Simulation summary

* CuPt₂Ir in Cmmm, no. 65: r2SCAN meta-GGA enthalpy of formation -0.08 eV atom⁻¹
* CoCu5 in C2/m: r2SCAN meta-GGA enthalpy of formation 0.09 eV atom⁻¹
* In₂Na₂GeSe₆ in Cc, no. 9: r2SCAN+rVV10 enthalpy of formation -0.82 eV atom⁻¹
* CaSrRaSeO₆ in F-43m, no. 216: r2SCAN meta-GGA enthalpy of formation -2.31 eV atom⁻¹
* Ca2Au4Ga3Ge in P-4m2: r2SCAN meta-GGA enthalpy of formation -0.56 eV atom⁻¹
* PtPd₅Fe₆ in Immm, no. 71: r2SCAN meta-GGA enthalpy of formation -0.16 eV atom⁻¹
* K2Ag2GeSe4 in Fddd: r2SCAN+rVV10 enthalpy of formation -0.73 eV atom⁻¹
* PuPbRb₂S₄ in P2/m, no. 10: r2SCAN+rVV10 enthalpy of formation -1.46 eV atom⁻¹